First-principles data

We ran DFT (PBEsol) on Br5 Li2 Ni1 (Cm) (under biaxial strain of -1.6% in the (010) plane) and found that its longest Li bond length in the first coordination shell is 2.727 Å and its ε<sub>⊥</sub> (normal to the (010) plane) is 2.256 %.